DFT results

We ran r2SCAN with HSE06 band edges on interstitial Ar in WO3 [P21/c] (with the pure elements as reservoirs) (remark: a lower state may be missing; not checked against measurements) and found that its defect formation energy with E_F halfway between the VBM and CBM is 2.50 eV and its equilibrium charge state for a mid-gap Fermi level is 0.00 e. We ran r2SCAN+rVV10 with HSE06 band edges on Ni in an interstitial position (Niᵢ) in rocksalt PbS (μ_i = μ_i(pure element) for every species) (remark: a lower state may be missing; not checked against measurements) and found that its defect formation energy with E_F halfway between the VBM and CBM is 1.29 eV and its equilibrium charge state for a mid-gap Fermi level is 0.00 e. We ran rev-vdW-DF2 with HSE06 band edges on Si in an interstitial position (Siᵢ) in ordered Ga₀.₅Al₀.₅Sb [P4̄m2] (ordered structure, atoms exchanged with the bulk elements) (remark: a lower state may be missing; not checked against measurements) and found that its defect formation energy with E_F halfway between the VBM and CBM is 2.73 eV and its equilibrium charge state for a mid-gap Fermi level is 2 e. When Co replacing Zn (CoZn) in ordered Mg₀.₂₅Zn₀.₇₅Se [P4̄3m] (ordered structure, atoms exchanged with the bulk elements) is calculated with r2SCAN with HSE06 band edges (remark: not checked against measurements), the defect formation energy with E_F halfway between the VBM and CBM is 1.15 eV and the equilibrium charge state for a mid-gap Fermi level is 0.00 e. When interstitial F in luzonite Ga3AlAs4 [P-43m] (an ordered alloy, with the pure elements as reservoirs) is calculated with HSE06 (remark: a lower state may be missing; not checked against measurements), the defect formation energy with E_F halfway between the VBM and CBM is -2.51 eV, the equilibrium charge state for a mid-gap Fermi level is -1 e, the defect formation energy at the valence band maximum (q = +1) is -2.19 eV and the defect formation energy at the valence band maximum (q = -1) is -1.68 eV. When vanadium replacing Y in Al₅Y₃O₁₂ garnet (μ_i = μ_i(pure element) for every species) is calculated with HSE06 (remark: a hybrid suits this metal reservoir poorly; not checked against measurements), the defect formation energy with E_F halfway between the VBM and CBM is 3.73 eV, the equilibrium charge state for a mid-gap Fermi level is 0.00 e, the defect formation energy at the valence band maximum (q = +2) is 1.16 eV, the defect formation energy at the valence band maximum (q = +1) is 1.91 eV, the defect formation energy at the valence band maximum (q = 0) is 3.73 eV and the defect formation energy at the valence band maximum (q = -1) is 8.15 eV. We ran HSE06 on Ba replacing Hf (BaHf) in HfO₂ [P4₂/nmc] (μ_i = μ_i(pure element) for every species) (remark: a hybrid suits this metal reservoir poorly; not checked against measurements) and found that its defect formation energy with E_F halfway between the VBM and CBM is 5.30 eV, its equilibrium charge state for a mid-gap Fermi level is -2 e, its defect formation energy at the valence band maximum (q = 0) is 8.14 eV and its defect formation energy at the valence band maximum (q = -2) is 11.63 eV. When N in an interstitial position (Nᵢ) in cubic Sc₂O₃ (growth conditions chosen to minimise the dopant's formation energy, N chemical potential -1.03 eV referenced to the element) is calculated with r2SCAN with HSE06 band edges (remark: a lower state may be missing; not checked against measurements), the defect formation energy with E_F halfway between the VBM and CBM is 5.34 eV. When interstitial Ni in MgZnO2 [Pmc21] (an ordered alloy, with the pure elements as reservoirs) is calculated with HSE06 (remark: a lower state may be missing; a hybrid suits this metal reservoir poorly; not checked against measurements), the defect formation energy with E_F halfway between the VBM and CBM is 1.32 eV, the equilibrium charge state for a mid-gap Fermi level is 2 e, the defect formation energy at the valence band maximum (q = +2) is -2.55 eV, the defect formation energy at the valence band maximum (q = +1) is 0.05 eV and the defect formation energy at the valence band maximum (q = 0) is 3.40 eV. We ran rev-vdW-DF2 with HSE06 band edges on Ge replacing Ga (GeGa) in ordered Ga₀.₈₇₅Al₀.₁₂₅As [F4̄3m] (chemically ordered alloy, 4a site, 4 As neighbors, mean bond length 2.46 Å, elemental reservoirs) (remark: not checked against measurements) and found that its defect formation energy with E_F halfway between the VBM and CBM is 0.94 eV and its equilibrium charge state for a mid-gap Fermi level is 1 e. When Ti replacing Al (TiAl) in ordered In₀.₂₅Al₀.₇₅As [P4̄3m] (ordered structure, atoms exchanged with the bulk elements) is calculated with r2SCAN with HSE06 band edges (remark: not checked against measurements), the defect formation energy with E_F halfway between the VBM and CBM is 0.65 eV and the equilibrium charge state for a mid-gap Fermi level is 0.00 e. When Sn replacing P (SnP) in ordered Ga₀.₂₅Al₀.₇₅P [P4̄3m] (ordered structure, atoms exchanged with the bulk elements) is calculated with HSE06 (remark: not checked against measurements), the defect formation energy with E_F halfway between the VBM and CBM is 3.23 eV, the equilibrium charge state for a mid-gap Fermi level is -1 e, the defect formation energy at the valence band maximum (q = +2) is 2.75 eV, the defect formation energy at the valence band maximum (q = +1) is 2.81 eV, the defect formation energy at the valence band maximum (q = 0) is 3.32 eV and the defect formation energy at the valence band maximum (q = -1) is 4.38 eV. We ran rev-vdW-DF2 with HSE06 band edges on C replacing Se (CSe) in ordered Mg₀.₁₂₅Zn₀.₈₇₅Se [F4̄3m] (ordered alloy, 16e site, 3 Zn + 1 Mg neighbours at a mean 2.47 Å, pure elements as reservoirs) (remark: not checked against measurements) and found that its defect formation energy with E_F halfway between the VBM and CBM is 5.06 eV and its equilibrium charge state for a mid-gap Fermi level is -1 e. When Sr replacing Zr (SrZr) in ordered Hf₀.₅Zr₀.₅O₂ [P2₁] (ordered structure, atoms exchanged with the bulk elements) is calculated with HSE06 (remark: a hybrid suits this metal reservoir poorly; not checked against measurements), the defect formation energy with E_F halfway between the VBM and CBM is 4.20 eV, the equilibrium charge state for a mid-gap Fermi level is -2 e, the defect formation energy at the valence band maximum (q = +2) is 6.22 eV, the defect formation energy at the valence band maximum (q = 0) is 7.70 eV and the defect formation energy at the valence band maximum (q = -2) is 9.93 eV. We ran HSE06 on Si replacing Te (SiTe) in Bi₃SbTe₆ [R3̄m] (ordered alloy, Wyckoff 6c, site coordination 3 Bi, d_avg = 3.07 Å, all Δμ = 0 vs. the pure elements) (remark: not checked against measurements) and found that its defect formation energy with E_F halfway between the VBM and CBM is 2.24 eV, its equilibrium charge state for a mid-gap Fermi level is -2 e, its defect formation energy at the valence band maximum (q = +4) is 1.39 eV, its defect formation energy at the valence band maximum (q = 0) is 2.25 eV and its defect formation energy at the valence band maximum (q = -2) is 2.96 eV. We ran rev-vdW-DF2 with HSE06 band edges on interstitial Ag in Dy2O3 [Ia-3] (with the pure elements as reservoirs) (remark: a lower state may be missing; the guest's 4f shell is frozen; not checked against measurements) and found that its defect formation energy with E_F halfway between the VBM and CBM is 3.14 eV and its equilibrium charge state for a mid-gap Fermi level is 1 e. We ran rev-vdW-DF2 with HSE06 band edges on Ca replacing Sb (CaSb) in rhombohedral Sb₂Te₃ [R3̄m] (μ_i = μ_i(pure element) for every species) (remark: an unsure finite-size correction; not checked against measurements) and found that its defect formation energy with E_F halfway between the VBM and CBM is -2.94 eV and its equilibrium charge state for a mid-gap Fermi level is -1 e. We ran rev-vdW-DF2 with HSE06 band edges on Se replacing As (SeAs) in ordered AlSb₀.₅As₀.₅ [P4̄m2] (ordered structure, atoms exchanged with the bulk elements) (remark: not checked against measurements) and found that its defect formation energy with E_F halfway between the VBM and CBM is -0.27 eV and its equilibrium charge state for a mid-gap Fermi level is 1 e. When Ca replacing Al (CaAl) in ordered In₀.₂₅Al₀.₇₅P [P4̄3m] (ordered structure, atoms exchanged with the bulk elements) is calculated with rev-vdW-DF2 with HSE06 band edges (remark: not converged with the cell's size; not checked against measurements), the defect formation energy with E_F halfway between the VBM and CBM is 0.74 eV and the equilibrium charge state for a mid-gap Fermi level is -1 e. When Hf replacing Ge (HfGe) in ordered GeSe₀.₂₅S₀.₇₅ [P1̄] (ordered alloy, 2i site 3-fold coordinated by S, average bond length 2.44 Å, elemental reservoirs) is calculated with rev-vdW-DF2 with HSE06 band edges (remark: not checked against measurements), the defect formation energy with E_F halfway between the VBM and CBM is -0.98 eV and the equilibrium charge state for a mid-gap Fermi level is 2 e. We ran rev-vdW-DF2 with HSE06 band edges on Re replacing Al (ReAl) in B3 AlSb (μ_i = μ_i(pure element) for every species) (remark: not checked against measurements) and found that its defect formation energy with E_F halfway between the VBM and CBM is 3.96 eV and its equilibrium charge state for a mid-gap Fermi level is 0.00 e. When Li in an interstitial position (Liᵢ) in BiSbTe₃ [P2/m] (ordered structure, atoms exchanged with the bulk elements) is calculated with r2SCAN+rVV10 with HSE06 band edges (remark: an unsure finite-size correction; a lower state may be missing; not checked against measurements), the defect formation energy with E_F halfway between the VBM and CBM is -1.28 eV and the equilibrium charge state for a mid-gap Fermi level is 1 e. When Te replacing Se (TeSe) in rhombohedral Bi₂Se₃ (Wyckoff position 6c, 3-fold coordinated by Bi, mean distance 2.85 Å, elemental reservoirs) is calculated with rev-vdW-DF2 with HSE06 band edges (remark: not checked against measurements), the defect formation energy with E_F halfway between the VBM and CBM is 0.28 eV and the equilibrium charge state for a mid-gap Fermi level is 0.00 e. When Br replacing O (BrO) in tetragonal TiBaO₃ (1b site, 2 Ti neighbours, mean distance 2.05 Å, μ_i = μ_i(elemental phase)) is calculated with HSE06 (remark: the perfect host is probably unstable at 0 K; not checked against measurements), the defect formation energy with E_F halfway between the VBM and CBM is 3.59 eV, the equilibrium charge state for a mid-gap Fermi level is 1 e, the defect formation energy at the valence band maximum (q = +1) is 1.92 eV and the defect formation energy at the valence band maximum (q = 0) is 5.12 eV.